{"compound": "ordered GaTe0.5Se0.5", "space_group": "P-3m1", "method": "PBEsol+D3", "volume [Å³ per atom]": 26.3}
{"compound": "Li2HfO3", "space_group": "C2/m", "method": "MACE-MPA-0 (machine-learned potential)", "volume [Å³ per atom]": 10.8}